First-principles data

magnesium silicon nitride (11-20) (No. 156), 4.7 Å thin film / HSE06@PBE / valence band maximum below the vacuum level 6.05 eV
Ga1 In5 Se6, isolated sheet / PBEsol (remark: doubtful) / valence band maximum below the vacuum level 5.90 eV